DFT results

amorphous 1:3:2 indium-gallium-zinc oxide, Zn atom (bonded to 4 O; 3.11 Å from the defect) at an O vacancy with one H 3.9 Å away (charge -1; as H on metal; the missing O was bonded to 2 Ga and 1 Zn; the metals nearest to the vacant site are Zn at 1.2 Å, Ga at 1.8 Å, Ga at 2.2 Å, Zn at 3.1 Å and Zn at 3.6 Å)
functional: LAK on r2SCAN geometries
remark: such values missed their lab check; a learned potential made the glass; metals trap two of the electrons, and in HSE06 such forms are almost never as stable as charge +1; includes a lasting rearrangement of the glass
C_Q(⁶⁷Zn): 28.2 MHz

uncoated wurtzite-phase ZnO (10-10), ordered monolayer of the alcohol C4H10O (R-OH → RO* + H*, R = butyl, H* on a surface anion)
functional: rev-vdW-DF2
remark: this kind of calculation missed its lab check; at one density or more, protons moved, so the layer isn't quite the equation's product
packing density with the lowest energy per molecule among 2.98, 3.98 and 4.47: 3.98 molecules/nm²

β-Si3N4(0001) with 6.0 NH2 and 6.0 NH per nm², reaction N-H* + CoCp(CO)2 → N-Co(CO)2* + CpH (first ligand exchange), 1.50 nm² cell
functional: r2SCAN+rVV10
Co-N internuclear distance across the new bond in the optimized product structure: 1.75 Å

OH/H-terminated Ge(100)-(2×1) (one of each per dimer, all OH on the same side of the dimer row), C atom (in C9H21O3Ti; bonded to H, O and 2 C; one of 3 alike) of the adsorbed product of the step O-H* + Ti(OiPr)4 → O-Ti(OiPr)3* + iPrOH, coverage 0.78 per nm²
functional: PBEsol ΔSCF on r2SCAN+rVV10 geometries
remark: not checked against measurements; the product may have lower forms
core-level C 1s binding-energy shift (relative to C bonded to H, O and 2 C in gaseous Ti(OiPr)4): -0.52 eV

amorphous 1:1:4 indium-gallium-zinc oxide, H atom (neighbours Zn at 1.86 Å (which has 4 O), In at 1.91 Å (5 O), Zn at 2.17 Å (4 O); nearest O at 2.52 and 2.57 Å) at interstitial H (charge -1; as H on metal; nearest metals Zn at 1.9 Å, In at 1.9 Å, Zn at 2.2 Å, Zn at 2.5 Å and Zn at 3.2 Å)
functional: r²SCAN
remark: such values missed their lab check, which had only other elements; a learned potential made the glass; usually not the lowest form at this charge; includes a lasting rearrangement of the glass
²H NMR quadrupolar coupling parameter C_Q: -0.030 MHz
η (EFG): 0.78

hydrolysis of the Si–N bond in the SiCN cluster model SiF3-N(CH3)SiH3 by H2O in aqueous solution, 3 further explicit waters, in pure water, associative path
functional: ωB97M-V/SMD//B3LYP-D4
remark: this method missed its lab check
E_el(reactant complex) − E_el(separated reactants): -21.8 kJ mol⁻¹
electronic energy of TS1 (Si–O bond formation) relative to the isolated reactants: -14.8 kJ mol⁻¹
electronic energy of the first intermediate (adduct) relative to the separated reactants: -37.2 kJ mol⁻¹
ΔE_elec of the H-transfer transition state TS2 vs. separated reactants: -10.3 kJ mol⁻¹
electronic energy of the second intermediate (adduct) relative to the isolated reactants: -82.4 kJ mol⁻¹
electronic energy of the post-reactive complex measured from the reactants at infinite separation: -123.4 kJ mol⁻¹

hydroxylated alpha-phase Al2O3 (0001) with 15.3 × 10¹⁴ bridging OH groups per cm², F atom (in a molecule with no bond to the surface; bonded to Cl) of intact adsorbed ClF3, coverage 0.73 per nm²
functional: r2SCAN ΔSCF on r2SCAN+rVV10 geometries
remark: not checked against measurements
initial-state part of the F 1s shift (relative to F bonded to Cl in gaseous ClF3, 1.61 Å from its heavy neighbour): -2.59 eV

the gas-phase ion-pair formation e⁻ + Si(OMe)3(Me-amd) → Si(OMe)2(Me-amd)⁺ + OCH3⁻ + e⁻, Me-amd: N,N'-dimethylacetamidinato
functional: ωB97M-V//ωB97X-D3(BJ)
remark: not checked against measurements
minimum energy thermochemically required for the reaction at 0 K: 7.50 eV